Calculated properties

formula & case & functional & remark & result \\
\hline
clean Ir(100) surface after uptake of 13.6 H atoms/nm² & A = 1.18 nm² per surface cell & r2SCAN+rVV10 & - & pre-modification mean Bader charge of surface Ir that becomes bonded to 2 added H -0.06 e; mean QTAIM (Bader) atomic charge of surface Ir in the modified surface, 2 added H attached 0.12 e; average backbond length to Ir before the modification for surface Ir bound to 2 of the added H (intact backbonds only) 2.673 Å; average backbond length to Ir after the modification for surface Ir bound to 2 of the added H (intact backbonds only) 2.687 Å \\
HI adsorbed on Mo(110) with an Cl precoverage of 8.9 nm⁻² & lateral cell area: 1.12 nm² & rev-vdW-DF2 & - & Bader net charge Q_ads 0.00 e; work-function difference between the surface with and without the adsorbate 0.09 eV; highest harmonic wavenumber of the adsorbate 2161 1/cm \\
amorphous-phase InGaZnO4 & O atom (bonded to 1 In and 2 Ga; 2.96 Å from the defect) at interstitial H (charge -1; as a hydroxyl; nearest metals Ga at 2.2 Å, Ga at 2.5 Å, Ga at 2.7 Å, Zn at 2.8 Å and In at 3.0 Å) & HSE06 on r2SCAN geometries & such values missed their lab check; a learned potential made the glass; metals trap two of the electrons, and in HSE06 such forms are almost never as stable as charge +1; includes a lasting rearrangement of the glass & ¹⁷O quadrupole coupling constant (C_Q) 5.41 MHz \\
O3 adsorbate on a clean InP(110) substrate & molecular adsorption, coverage 0.68 nm⁻² & r2SCAN+rVV10 & at best metastable, as a reacted form is lower in r2SCAN+rVV10 & sum of the net atomic Bader charges over the adsorbate -0.80 e; vacuum level shift ΔE_vac due to adsorption 0.17 eV; magnitude of the net Hirshfeld spin moment on the adsorbate 0.84 Bohr magnetons \\